First-principles data

HSE06 gives chalcopyrite CuAlSe2 in I-42d a calculated least direct gap of 2.28 eV, a density of 4.70 g/cm³ and an energy above competing phases of -77 meV/atom. Measurements on it find a band gap of 2.67 eV (chalcopyrite, 298 K) and a density of 4.7 g/cm³ (chalcopyrite).
r2SCAN gives Sc3S4 in I-43d a density of 3.48 g/cm³, an energy above competing phases of 209 meV/atom, a cohesive energy of 5.41 eV/atom and a states at Fermi level of 0.70 per eV per atom.
HSE06 predicts that LiNiRhF6 in No. 102 (remark: without scattering by spins) has a lattice thermal conductivity along a at 300 K by the Boltzmann equation in HSE06 of 5.88 W/(m K), a lattice thermal conductivity along b at 300 K by the Boltzmann equation in HSE06 of 5.88 W/(m K), a lattice thermal conductivity along c at 300 K by the Boltzmann equation in HSE06 of 6.49 W/(m K), a mean lattice thermal conductivity with one isotope of each element at 300 K by the Boltzmann equation in HSE06 of 6.12 W/(m K) and a lattice thermal conductivity in its best direction at 300 K by the Boltzmann equation in HSE06 of 6.49 W/(m K).
r2SCAN predicts that Mn2FeB2 in P4/mbm has an energy of formation of -0.34 eV/atom.
r2SCAN, from the optical spectrum gives Sc2Si in No. 62 a plasma energy of the free electrons of 1.80 eV.
r2SCAN, from the Fermi surface predicts that Ti3Pd2 in No. 139 has a mean plasma frequency of 2.65 eV.
r2SCAN gives LaPdHg in P-62m a density of 10.38 g/cm³, an energy above competing phases of -20 meV/atom, a cohesive energy of 3.62 eV/atom and a states at Fermi level of 0.70 per eV per atom.
r2SCAN gives Mn2CuAl3 in No. 65 an energy of formation of -0.29 eV/atom.